With r2SCAN-L, we obtain for TaVP<sub>2</sub> (P-3m1) (in the unit cell of VWP<sub>2</sub>) (remark: doubtful) a mean carrier speed at the Fermi energy of 2.766 10⁵ m/s. With LDA, we obtain for NiAs-type ScTe (P63/mmc) (-1% biaxial strain in the (11-20) plane) (remark: doubtful) a mean carrier speed at the Fermi energy of 3.173 10⁵ m/s. With PBEsol, we obtain for SnAg<sub>2</sub>Mg (P4/mmm) (remark: doubtful) a mean carrier speed at the Fermi energy of 10.61 10⁵ m/s. With r2SCAN, we obtain for CuLa<sub>2</sub> (P-3m1) (remark: doubtful) a mean carrier speed at the Fermi energy of 3.426 10⁵ m/s, a Drude ħω_p (rms average over x, y and z) of 3.877 eV, an unscreened plasma energy in the basal plane of 3.652 eV, a directionally averaged resistivity–mean free path product of 15.04 10⁻¹⁶ Ω m² and an in-plane ρλ product of 16.63 10⁻¹⁶ Ω m².